First-principles data

Gd3Na2RbS6 in C2/m | PBEsol | unit-cell parameter a 6.969 angstrom | cell length b 12.07 angstrom | c lattice constant 7.363 angstrom | crystallographic density Dx 4.497 g cm⁻³ | mean distance to the closest neighbouring atom 2.801 angstrom | conventional-cell β 108.4 deg
Rh2RuTa in P4/mmm, using the TaRh2Ni cell parameters | LDA | DOS near EF (about ±0.2 eV) 0.709 states/eV per atom | Fermi velocity averaged over the Fermi surface 5.207 10⁵ m/s
Al7As3InN5 in Pm | HSEsol (remark: doubtful: the gap is so narrow that the bands may be inverted) | harmonic average of the effective mass of holes over crystal directions 0.356 m_e
RuTi2Zr in P4mm | r²SCAN+SOC | formation enthalpy -0.33 eV/atom